Relaxed structures from a DFT study of these cases:
- C on O's site with added H near the interface of amorphous Al2O3 on amorphous InGaZn4O7
- C on O's site near the interface of amorphous Al2O3 on amorphous InGaZn4O7

They can include metastable forms and reference structures, such as a clean host or a free molecule. Learned potentials proposed many of the starting structures, and made any amorphous part.

A periodic cell (Al52CGa11HIn11O154Zn44, charge +3), relaxed in r2SCAN:
274
Lattice="11 0 0 0 11 0 0 0 25.5228" pbc="T T T"
O 2.135 0.291 0.026
Al 3.574 1.315 0.021
Zn 3.535 4.367 0.028
Zn 0.52 1.343 0.122
O 5.529 3.951 0.128
Zn 2.406 6.827 0.138
Al 10.633 4.611 0.296
O 8.524 7.633 0.289
Zn 10.557 7.898 0.393
Zn 5.066 8.621 0.377
Ga 6.636 0.501 0.482
In 7.313 5.694 0.456
O 6.979 9.718 0.625
O 3.185 8.772 0.739
Zn 8.584 2.389 1.359
O 2.967 5.596 1.441
O 6.006 7.129 1.453
O 3.901 1.862 1.681
O 10.407 1.685 1.802
O 7.705 4.123 1.995
O 6.833 1.448 2.08
O 10.75 4.578 2.114
O 0.75 7.663 2.133
In 7.759 8.432 2.091
In 5.531 3.195 2.193
Zn 4.423 6.5 2.434
Zn 2.33 8.877 2.517
Zn 1.319 5.806 2.559
Zn 10.797 0.04 2.729
O 9.453 9.627 2.866
Ga 3.036 0.927 3.06
Zn 0.361 2.854 3.139
O 1.675 10.636 3.066
O 4.788 4.834 3.374
In 9.034 4.802 3.51
O 8.793 6.895 3.476
O 3.652 7.867 3.62
Zn 10.53 8.047 3.582
O 4.469 10.888 3.651
Zn 6.249 0.734 3.782
O 2.141 2.43 3.766
O 6.982 9.016 3.895
H 6.887 3.717 4.14
Zn 5.033 9.031 4.347
O 5.283 2.428 4.413
O 1.828 5.47 4.465
Ga 8.783 10.278 4.545
O 10.257 3.521 4.696
O 10.357 0.362 4.767
In 3.331 3.821 4.765
O 7.336 4.291 4.78
Zn 5.662 5.604 4.937
Ga 7.861 7.626 5.016
Zn 2.453 7.316 5.134
O 0.731 8.336 5.055
O 7.577 0.507 5.169
Zn 1.023 10.351 5.29
Zn 4.417 0.612 5.585
O 9.02 8.86 5.699
O 6.343 7.082 5.786
In 0.383 4.847 5.935
O 2.58 0.357 5.976
Zn 9.555 1.718 5.963
O 9.105 6.059 5.99
O 5.14 9.786 6.124
O 4.665 4.495 6.217
In 6.395 3.065 6.344
O 1.911 3.608 6.688
O 3.348 7.805 6.765
Zn 6.718 10.815 6.884
Zn 1.682 1.643 6.991
In 10.697 8.226 7.018
O 5.414 1.387 7.087
C 8.815 5.567 7.133
O 8.202 2.273 7.247
Zn 5.386 8.209 7.243
Zn 3.009 9.714 7.298
O 0.819 6.352 7.381
O 0.997 9.81 7.352
O 10.855 1.566 7.538
O 9.686 4.694 7.562
Zn 4.769 5.046 8.1
Zn 2.614 6.883 8.249
O 6.454 4.111 8.283
Zn 7.323 5.941 8.447
O 6.881 9.625 8.381
O 5.529 6.796 8.537
Zn 9.883 2.824 8.6
Ga 2.068 3.807 8.567
Zn 4.292 1.157 8.652
Zn 0.204 10.966 8.679
O 2.613 2.09 8.903
Zn 7.086 2.4 8.934
In 8.677 8.654 8.898
O 3.99 10.265 8.887
Zn 10.808 5.827 9.003
O 3.163 5.124 9.169
O 0.438 3.997 9.449
O 9.629 10.375 9.711
O 5.765 1.424 9.946
O 2.462 7.75 9.901
O 8.726 2.293 10.13
O 7.727 7.113 10.101
Zn 5.889 10.22 10.058
O 1.299 10.984 10.281
O 10.617 7.03 10.406
Zn 5.72 7.312 10.399
In 2.993 9.635 10.671
Ga 8.694 0.508 10.863
In 2.194 1.71 11.054
Ga 1.253 7.296 11.184
O 4.932 8.876 11.231
Zn 3.558 5.119 11.271
O 6.581 3.858 11.407
Zn 10.883 10.035 11.418
O 7.257 10.586 11.397
Ga 5.394 2.403 11.451
O 3.729 3.192 11.505
Ga 8.357 3.54 11.496
Zn 0.443 4.416 11.466
Zn 8.979 7.019 11.63
O 9.553 4.882 11.675
O 3.614 0.348 11.793
O 5.034 6.188 11.908
O 1.789 5.739 12.086
O 1.295 8.881 12.082
O 9.925 0.516 12.2
O 0.78 2.689 12.22
O 9.437 8.709 12.563
Zn 6.448 5.301 12.835
O 8.438 2.506 13.032
Zn 4.787 7.883 12.974
Zn 7.791 9.659 13.014
O 5.635 1.612 13.187
Ga 10.251 2.015 13.242
Al 4.149 0.5 13.442
O 8.042 6.271 13.507
Zn 9.719 5.361 13.72
Zn 0.016 8.614 13.679
O 3.054 7.52 13.852
Al 2.048 6.062 14.043
Zn 4.327 3.233 14.11
O 6.416 8.36 14.065
Ga 7.057 2.355 14.236
Zn 1.631 2.677 14.191
O 2.755 4.408 14.235
O 0.234 6.681 14.165
O 3.208 1.618 14.308
O 10.477 3.755 14.346
O 4.258 9.945 14.32
O 6.21 4.063 14.358
O 0.239 1.286 14.535
O 7.231 10.691 14.607
O 1.252 9.618 14.847
Al 7.618 7.316 14.926
Al 2.874 8.899 14.932
Al 5.825 9.764 15.24
Al 0.381 10.975 15.608
O 7.791 1.881 15.845
O 9.114 7.803 15.782
O 1.8 6.012 15.944
Al 8.137 0.174 16.021
O 4.342 5.696 15.994
Al 0.155 6.727 16.013
O 9.714 10.404 15.966
Al 10.734 3.765 16.083
Al 2.956 4.44 16.146
Al 5.897 4.79 16.069
O 4.594 3.24 16.161
O 6.839 6.38 16.174
O 1.474 3.259 16.25
O 5.326 0.154 16.54
O 10.094 5.412 16.545
O 3.198 8.396 16.581
O 6.408 8.9 16.677
O 7.371 4.163 17.009
Al 9.731 8.943 16.974
O 0.884 0.509 17.126
Al 4.828 1.773 17.112
O 0.335 8.184 17.061
O 9.838 2.874 17.244
Al 3.516 6.507 17.393
Al 1.593 1.994 17.528
Al 8.559 5.359 17.525
Al 7.939 2.545 17.568
Al 6.429 7.453 17.767
Al 1.924 8.647 17.811
O 7.722 10.997 17.754
O 3.266 1.532 17.925
O 3.052 4.74 17.914
Al 6.067 10.233 17.962
O 6.147 2.321 18.226
O 5.035 6.54 18.406
O 7.79 6.601 18.538
O 2.418 7.195 18.616
O 9.463 9.414 18.67
O 2.209 10.014 18.845
O 1.079 2.936 18.928
O 8.778 1.894 19.109
Al 10.188 3.066 19.096
O 9.168 4.572 19.089
O 5.958 8.809 19.054
Al 8.921 0.128 19.245
Al 3.297 0.34 19.235
O 5.054 0.109 19.309
Al 2.478 4.181 19.451
Al 5.708 3.1 19.725
O 3.901 3.104 20.084
O 6.432 4.691 20.058
O 1.113 5.286 20.055
Al 8.165 5.616 20.128
Al 5.172 5.935 20.057
Al 9.977 8.498 20.071
O 0.701 8.394 20.159
O 10.655 0.227 20.275
Al 1.988 6.955 20.309
Al 1.168 10.127 20.408
O 9.303 6.99 20.471
Al 5.002 8.659 20.538
O 3.55 5.587 20.626
O 7.732 10.8 20.573
Al 6.072 0.333 20.816
O 2.424 0.427 20.789
O 10.503 3.014 20.954
O 3.275 8.353 20.961
O 5.85 2.046 21.148
O 5.82 7.174 21.173
Al 0.546 4.35 21.402
Al 10.718 1.409 21.668
O 9.488 9.172 21.671
O 5.286 9.981 21.662
Al 4.182 2.599 21.811
O 8.346 5.522 22.006
O 2.152 3.754 22.055
O 1.794 6.63 22.123
Al 8.99 7.271 22.189
Al 8.362 10.463 22.244
O 0.94 10.041 22.368
O 9.223 1.09 22.549
Al 3.252 5.345 22.473
Al 2.322 0.301 22.576
Al 2.922 8.09 22.712
O 3.922 1.142 22.799
O 4.644 4.055 22.77
O 6.815 0.302 23.045
O 1.035 1.595 22.966
O 10.776 4.806 22.959
Al 5.917 7.239 23.032
O 7.61 7.878 23.055
O 4.156 6.854 23.156
Al 8.949 4.54 23.286
O 10.38 7.479 23.302
O 7.526 3.35 23.366
Al 10.577 9.301 23.358
Al 5.049 10.571 23.379
Al 7.883 1.638 23.544
O 3.241 9.842 23.499
Al 0.766 6.358 23.62
Al 1.616 3.257 23.76
Al 5.989 4.165 23.877
O 8.92 9.905 23.933
O 2.282 5.112 24.097
O 6.427 5.84 24.087
O 5.749 8.856 24.117
O 1.876 7.88 24.186
Al 7.67 8.841 24.577
O 2.986 2.726 24.767
Al 2.084 9.553 24.993
O 5.025 0.397 25.104
O 0.37 3.188 25.101
O 9.021 4.74 25.077
O 0.259 9.546 25.085
O 8.009 1.482 25.278
O 0.352 6.152 25.421

A periodic cell (Al52CGa11HIn11O154Zn44, charge +3), relaxed in r2SCAN:
274
Lattice="11 0 0 0 11 0 0 0 25.5228" pbc="T T T"
O 2.14 0.277 0.049
Zn 0.532 1.34 0.111
Al 3.58 1.305 0.061
O 5.533 3.929 0.131
Zn 3.549 4.343 0.068
Zn 2.389 6.813 0.144
Al 10.614 4.6 0.316
O 8.517 7.616 0.293
Zn 10.549 7.884 0.386
Zn 5.064 8.603 0.381
Ga 6.623 0.48 0.494
In 7.296 5.662 0.451
O 6.971 9.696 0.635
O 3.186 8.757 0.746
Zn 8.588 2.359 1.349
O 2.935 5.583 1.446
O 5.989 7.097 1.454
O 3.931 1.839 1.716
O 10.404 1.659 1.783
O 7.695 4.086 1.944
O 6.843 1.401 2.103
O 10.703 4.559 2.139
O 0.761 7.656 2.123
In 7.736 8.391 2.096
In 5.612 3.17 2.262
Zn 4.393 6.484 2.434
Zn 2.354 8.871 2.531
Zn 1.284 5.78 2.561
Zn 10.784 0.005 2.685
O 9.433 9.594 2.878
Ga 3.05 0.916 3.095
Zn 0.343 2.838 3.126
O 1.659 10.617 3.09
O 4.736 4.775 3.306
O 8.784 6.853 3.509
Zn 10.517 7.995 3.545
In 8.917 4.7 3.565
O 3.648 7.839 3.647
O 4.428 10.79 3.655
Zn 6.176 0.657 3.764
O 2.105 2.4 3.783
O 6.954 8.935 3.905
O 5.107 2.318 4.463
O 1.818 5.466 4.466
Zn 5.012 8.972 4.458
Ga 8.777 10.302 4.533
O 10.341 0.379 4.728
O 10.267 3.476 4.728
In 3.335 3.792 4.753
O 7.371 4.297 4.846
Zn 5.8 5.403 4.778
Ga 7.884 7.633 5.016
O 0.675 8.321 5.05
O 7.572 0.553 5.095
Zn 2.427 7.311 5.136
Zn 0.989 10.358 5.201
Zn 4.434 0.588 5.638
O 6.262 7.042 5.666
O 8.925 8.928 5.769
Zn 9.582 1.792 5.901
In 0.391 4.836 5.922
O 2.568 0.325 5.984
O 9.128 6.159 6.053
O 5.314 9.845 6.142
In 6.444 3.042 6.202
O 4.69 4.523 6.164
H 6.086 6.945 6.635
O 1.938 3.618 6.686
O 3.277 7.92 6.767
Zn 1.677 1.664 6.938
Zn 6.85 10.941 6.897
In 10.624 8.209 6.981
O 5.458 1.44 7.141
O 8.185 2.168 7.244
C 8.825 5.587 7.153
Zn 2.718 9.735 7.283
O 0.792 9.882 7.294
O 0.802 6.366 7.37
O 10.862 1.632 7.514
O 9.684 4.671 7.519
Zn 5.167 8.778 7.759
Zn 4.813 5.096 8.008
Zn 2.605 6.879 8.204
O 6.478 4.144 8.275
O 5.616 6.927 8.339
Zn 7.385 5.889 8.542
O 6.877 9.801 8.516
Zn 4.294 1.087 8.633
Zn 9.82 2.835 8.559
Ga 2.117 3.796 8.561
Zn 0.131 0.046 8.672
O 3.939 10.156 8.758
O 2.642 2.07 8.895
Zn 7.01 2.381 8.87
In 8.647 8.687 8.895
Zn 10.838 5.817 8.996
O 3.221 5.139 9.115
O 0.48 4.005 9.441
O 9.609 10.396 9.736
O 2.501 7.722 9.889
O 5.737 1.399 9.973
O 8.691 2.317 10.106
O 7.715 7.111 10.118
O 1.322 10.972 10.221
Zn 5.723 7.299 10.33
Zn 5.986 10.334 10.264
O 10.63 7.029 10.396
In 2.999 9.624 10.642
Ga 8.737 0.569 10.899
In 2.19 1.705 11.037
Zn 3.567 5.127 11.237
Ga 1.272 7.288 11.166
O 4.968 8.892 11.168
O 6.577 3.879 11.408
Zn 0.455 4.418 11.449
Zn 10.9 10.026 11.384
Ga 5.39 2.433 11.451
O 3.721 3.202 11.478
Ga 8.352 3.552 11.483
Zn 8.999 7.023 11.63
O 7.318 10.71 11.563
O 9.561 4.885 11.666
O 3.623 0.331 11.768
O 5.046 6.216 11.856
O 1.324 8.883 12.049
O 1.808 5.741 12.076
O 10.03 0.559 12.169
O 0.814 2.708 12.228
O 9.478 8.721 12.547
Zn 6.444 5.321 12.83
Zn 4.814 7.903 12.949
O 8.445 2.494 13.009
Zn 7.869 9.662 13.084
O 5.627 1.633 13.186
Ga 10.271 2.045 13.248
Al 4.154 0.497 13.425
O 8.049 6.287 13.495
Zn 9.726 5.377 13.715
Zn 0.059 8.62 13.663
O 3.079 7.525 13.836
Al 2.07 6.063 14.035
Zn 4.338 3.221 14.122
O 6.429 8.371 14.057
Ga 7.071 2.362 14.229
Zn 1.646 2.682 14.19
O 2.774 4.408 14.229
O 0.251 6.688 14.152
O 3.205 1.605 14.288
O 10.472 3.768 14.342
O 4.276 9.945 14.304
O 6.224 4.074 14.351
O 0.233 1.311 14.558
O 7.244 10.697 14.63
O 1.275 9.634 14.826
Al 7.62 7.32 14.928
Al 2.892 8.9 14.928
Al 5.834 9.774 15.249
Al 0.394 10.979 15.605
O 7.801 1.891 15.842
O 9.12 7.808 15.773
O 1.81 6.011 15.93
Al 8.154 0.186 16.036
O 4.347 5.692 15.995
Al 0.169 6.729 16.004
O 9.726 10.406 15.964
Al 10.741 3.764 16.08
Al 2.963 4.441 16.144
Al 5.907 4.794 16.068
O 4.604 3.233 16.156
O 1.483 3.259 16.244
O 6.832 6.386 16.165
O 5.328 0.151 16.544
O 10.108 5.415 16.541
O 3.205 8.397 16.576
O 6.415 8.899 16.68
O 7.383 4.171 17.004
O 0.348 8.19 17.046
Al 9.739 8.943 16.971
O 0.903 0.503 17.123
Al 4.838 1.771 17.119
O 9.845 2.878 17.243
Al 3.526 6.501 17.399
Al 1.603 1.992 17.526
Al 8.58 5.354 17.533
Al 7.946 2.554 17.572
Al 6.434 7.45 17.769
Al 1.933 8.648 17.813
O 7.727 10.996 17.759
O 3.275 1.53 17.927
O 3.054 4.737 17.912
Al 6.072 10.232 17.971
O 6.157 2.327 18.224
O 5.043 6.53 18.407
O 7.8 6.598 18.531
O 2.422 7.192 18.614
O 9.468 9.409 18.667
O 2.221 10.011 18.849
O 1.086 2.933 18.923
O 8.786 1.892 19.106
Al 10.199 3.06 19.101
O 9.177 4.568 19.093
O 5.953 8.803 19.054
Al 3.304 0.342 19.243
O 5.064 0.113 19.316
Al 8.927 0.125 19.253
Al 2.485 4.178 19.453
Al 5.713 3.094 19.73
O 3.904 3.097 20.08
O 6.439 4.687 20.056
O 1.116 5.276 20.057
Al 8.168 5.611 20.131
Al 5.175 5.927 20.062
Al 9.978 8.496 20.073
O 0.703 8.389 20.153
O 10.655 0.221 20.275
Al 1.99 6.949 20.312
Al 1.171 10.122 20.411
O 9.3 6.99 20.471
Al 4.998 8.651 20.542
O 3.551 5.579 20.624
O 7.735 10.792 20.574
Al 6.076 0.329 20.838
O 2.421 0.427 20.792
O 10.514 3.001 20.955
O 3.27 8.343 20.963
O 5.852 2.045 21.151
O 5.821 7.168 21.173
Al 0.555 4.339 21.408
Al 10.722 1.397 21.678
O 9.49 9.167 21.674
O 5.277 9.971 21.664
Al 4.178 2.595 21.813
O 8.35 5.512 22.003
O 2.159 3.74 22.061
O 1.793 6.618 22.126
Al 8.991 7.262 22.193
Al 8.362 10.453 22.248
O 0.937 10.038 22.366
Al 3.255 5.335 22.482
Al 2.323 0.296 22.582
O 9.223 1.08 22.553
Al 2.918 8.08 22.717
O 3.924 1.134 22.795
O 4.643 4.048 22.769
O 6.809 0.295 23.028
O 1.036 1.587 22.982
O 10.776 4.797 22.955
Al 5.916 7.228 23.034
O 7.61 7.868 23.056
O 4.155 6.847 23.154
Al 8.948 4.529 23.285
O 10.381 7.471 23.304
O 7.524 3.339 23.363
Al 10.576 9.294 23.362
Al 5.041 10.562 23.384
Al 7.875 1.628 23.544
O 3.235 9.834 23.503
Al 0.763 6.342 23.625
Al 1.626 3.258 23.779
Al 5.982 4.148 23.885
O 8.915 9.894 23.937
O 2.285 5.099 24.104
O 6.423 5.825 24.079
O 5.748 8.846 24.119
O 1.873 7.869 24.191
Al 7.667 8.826 24.584
O 2.986 2.709 24.792
Al 2.085 9.542 25.005
O 5.02 0.384 25.105
O 0.369 3.189 25.111
O 9.018 4.734 25.068
O 0.257 9.538 25.087
O 7.989 1.459 25.276
O 0.341 6.136 25.426

A periodic cell (Al52CGa11HIn11O154Zn44, charge +3), relaxed in r2SCAN:
274
Lattice="11 0 0 0 11 0 0 0 25.5228" pbc="T T T"
O 2.143 0.287 0.076
Zn 0.529 1.344 0.148
Al 3.582 1.32 0.068
O 5.536 3.953 0.142
Zn 3.548 4.339 0.08
Zn 2.43 6.813 0.116
Al 10.613 4.613 0.317
O 8.522 7.635 0.287
Zn 10.563 7.899 0.384
Zn 5.073 8.629 0.392
Ga 6.628 0.51 0.486
In 7.297 5.686 0.455
O 6.981 9.725 0.632
O 3.191 8.768 0.74
Zn 8.592 2.385 1.345
O 2.949 5.601 1.447
O 6.005 7.134 1.482
O 3.933 1.877 1.715
O 10.398 1.667 1.818
O 7.698 4.112 1.945
O 6.852 1.441 2.09
O 10.695 4.584 2.14
O 0.763 7.681 2.13
In 7.76 8.424 2.085
In 5.612 3.221 2.292
Zn 1.289 5.803 2.543
Zn 4.401 6.502 2.456
Zn 2.355 8.903 2.518
Zn 10.792 0.04 2.773
O 9.457 9.597 2.915
Ga 3.037 0.938 3.077
Zn 0.345 2.887 3.124
O 1.661 10.633 3.118
O 4.739 4.819 3.358
O 8.799 6.893 3.498
In 8.903 4.715 3.577
O 3.633 7.872 3.639
Zn 10.55 8.009 3.566
O 4.44 10.812 3.6
Zn 6.172 0.69 3.726
O 2.105 2.434 3.763
O 7.03 9.07 3.901
O 5.122 2.348 4.438
Zn 5.033 9.011 4.398
O 1.793 5.491 4.46
Ga 8.667 10.324 4.487
O 10.257 3.489 4.733
In 3.32 3.829 4.749
O 10.294 0.303 4.802
O 7.329 4.389 4.839
Zn 5.738 5.521 4.901
Ga 7.827 7.551 4.979
O 7.497 0.565 5.136
Zn 2.428 7.317 5.138
O 0.627 8.318 5.125
Zn 1.015 10.346 5.309
Zn 4.417 0.721 5.558
O 6.216 7.176 5.646
O 2.592 0.384 5.947
Zn 9.61 1.766 5.932
In 0.375 4.863 5.929
O 8.79 8.961 5.871
O 9.123 6.212 6.025
In 6.485 3.081 6.193
O 4.657 4.491 6.195
O 5.085 9.853 6.157
O 1.907 3.63 6.688
H 8.235 9.204 6.652
O 3.352 7.819 6.751
Zn 6.659 10.918 6.898
Zn 1.707 1.677 6.95
O 5.452 1.477 7.111
C 8.813 5.665 7.139
O 8.249 2.251 7.237
Zn 5.41 8.205 7.213
In 10.824 8.206 7.161
Zn 3.119 9.758 7.248
O 0.881 6.311 7.428
O 1.097 9.826 7.371
O 10.895 1.577 7.528
O 9.665 4.756 7.529
Zn 4.79 5.01 8.053
O 6.5 4.132 8.231
O 7.051 9.542 8.194
Zn 2.699 6.87 8.253
Zn 7.316 5.943 8.459
O 5.52 6.798 8.523
Zn 9.856 2.817 8.553
Ga 2.067 3.822 8.56
Zn 0.277 0.002 8.668
Zn 4.313 1.209 8.658
O 2.63 2.11 8.913
Zn 7.066 2.413 8.864
O 4.09 10.286 8.895
Zn 10.811 5.8 9.021
In 8.787 8.618 9.073
O 3.198 5.11 9.174
O 0.429 3.983 9.442
O 9.707 10.403 9.704
O 2.438 7.774 9.877
O 5.806 1.424 9.95
Zn 5.891 10.191 9.984
O 8.718 2.292 10.111
O 7.725 7.098 10.134
O 1.343 10.999 10.289
O 10.588 7.056 10.387
Zn 5.708 7.29 10.392
In 3.017 9.639 10.657
Ga 8.703 0.513 10.82
In 2.23 1.724 11.064
Ga 1.238 7.311 11.166
O 4.94 8.862 11.219
Zn 3.559 5.119 11.259
O 7.322 10.448 11.258
Ga 5.422 2.408 11.447
O 6.592 3.873 11.399
Zn 10.928 10.093 11.444
O 3.757 3.196 11.532
Ga 8.364 3.539 11.475
Zn 0.452 4.401 11.464
O 9.565 4.88 11.676
Zn 8.972 6.981 11.683
O 3.642 0.343 11.785
O 5.032 6.183 11.909
O 1.78 5.748 12.061
O 1.295 8.886 12.078
O 9.879 0.509 12.209
O 0.779 2.674 12.213
O 9.433 8.693 12.565
Zn 6.447 5.297 12.836
O 8.44 2.525 13.026
Zn 4.786 7.879 12.971
Zn 7.788 9.654 12.986
O 5.668 1.588 13.169
Ga 10.246 2.011 13.243
Al 4.172 0.494 13.435
O 8.047 6.253 13.518
Zn 9.72 5.335 13.736
Zn 0.013 8.606 13.672
O 3.052 7.514 13.847
Al 2.04 6.06 14.04
Zn 4.323 3.244 14.094
O 6.419 8.35 14.058
Ga 7.061 2.358 14.232
Zn 1.633 2.659 14.197
O 2.742 4.405 14.226
O 0.227 6.67 14.157
O 3.227 1.621 14.283
O 4.262 9.937 14.316
O 10.483 3.731 14.354
O 6.2 4.057 14.353
O 0.254 1.252 14.504
O 7.236 10.68 14.587
O 1.25 9.601 14.845
Al 7.619 7.312 14.93
Al 2.875 8.89 14.933
Al 5.831 9.755 15.235
Al 0.379 10.96 15.602
O 7.794 1.873 15.836
O 9.123 7.788 15.784
O 1.788 6.005 15.937
Al 8.134 0.164 16.012
O 4.334 5.691 15.99
Al 0.144 6.727 16.009
O 9.711 10.393 15.96
Al 10.738 3.759 16.092
Al 2.95 4.437 16.142
Al 5.89 4.785 16.069
O 1.477 3.246 16.246
O 4.589 3.236 16.155
O 6.827 6.377 16.169
O 5.332 0.149 16.534
O 10.092 5.403 16.542
O 3.197 8.388 16.582
O 6.428 8.899 16.673
O 7.373 4.156 16.999
Al 9.73 8.937 16.977
O 0.883 0.504 17.115
Al 4.828 1.769 17.108
O 0.335 8.18 17.063
O 9.838 2.865 17.246
Al 3.517 6.5 17.397
Al 1.594 1.984 17.529
Al 8.561 5.347 17.529
Al 7.938 2.535 17.566
O 7.724 0.002 17.75
Al 6.427 7.448 17.766
Al 1.923 8.64 17.817
O 3.267 1.523 17.922
O 3.045 4.736 17.91
Al 6.071 10.233 17.964
O 6.145 2.321 18.22
O 5.037 6.526 18.403
O 7.792 6.596 18.532
O 2.421 7.189 18.62
O 9.459 9.412 18.67
O 2.211 10.012 18.844
O 1.078 2.932 18.924
O 5.944 8.802 19.046
O 8.774 1.894 19.112
Al 10.188 3.061 19.103
O 9.17 4.569 19.091
Al 8.921 0.127 19.249
Al 3.3 0.337 19.238
O 5.059 0.108 19.312
Al 2.476 4.177 19.45
Al 5.708 3.098 19.723
O 3.899 3.105 20.081
O 6.433 4.69 20.056
O 1.113 5.277 20.061
Al 8.165 5.614 20.13
Al 5.17 5.932 20.062
Al 9.976 8.498 20.072
O 0.7 8.39 20.154
O 10.653 0.226 20.273
Al 1.989 6.949 20.316
Al 1.168 10.124 20.409
O 9.295 6.994 20.47
Al 4.995 8.658 20.54
O 3.548 5.588 20.631
O 7.728 10.793 20.571
Al 6.071 0.333 20.83
O 2.42 0.429 20.787
O 10.51 3.008 20.956
O 3.267 8.353 20.965
O 5.849 2.049 21.145
O 5.815 7.175 21.173
Al 0.552 4.342 21.413
Al 10.72 1.403 21.675
O 9.49 9.173 21.672
O 5.278 9.977 21.665
Al 4.181 2.605 21.813
O 8.348 5.521 22.006
O 2.156 3.749 22.069
O 1.79 6.625 22.13
Al 8.988 7.271 22.192
Al 8.36 10.46 22.245
O 0.939 10.042 22.362
O 9.219 1.089 22.545
Al 3.253 5.343 22.486
Al 2.322 0.305 22.576
Al 2.913 8.093 22.717
O 3.924 1.143 22.79
O 4.644 4.058 22.773
O 6.808 0.304 23.034
O 1.034 1.593 22.979
O 10.776 4.8 22.963
Al 5.912 7.243 23.035
O 7.606 7.884 23.051
O 4.151 6.861 23.16
Al 8.945 4.539 23.288
O 10.377 7.479 23.306
O 7.52 3.352 23.367
Al 10.577 9.303 23.359
Al 5.041 10.576 23.384
Al 7.877 1.64 23.539
O 3.233 9.85 23.507
Al 0.76 6.351 23.629
Al 1.62 3.26 23.783
Al 5.981 4.165 23.893
O 8.918 9.906 23.932
O 2.286 5.11 24.111
O 6.422 5.844 24.085
O 5.749 8.86 24.125
O 1.869 7.883 24.191
Al 7.667 8.844 24.578
O 2.986 2.716 24.787
Al 2.086 9.557 25.007
O 5.021 0.4 25.108
O 0.369 3.192 25.127
O 9.017 4.748 25.071
O 0.259 9.556 25.083
O 8.006 1.476 25.271
O 0.347 6.148 25.432
